Computed values

Compound, Space group, Functional, Remark, ΔEf [eV atom⁻¹]
SnGeSeTe, Pmn21, rev-vdW-DF2, -, -0.23
ordered Hf0.5Ti0.5, C2, TPSS, doubtful: it includes the strain energy of another functional's geometry, 0.03
MoNbTi2O8, Pm, PBEsol, doubtful: it includes the strain energy of another functional's geometry, -2.69
BiAsSeTe2, R3m, PET-OMat-S+D3(BJ) (machine-learned potential), -, -0.16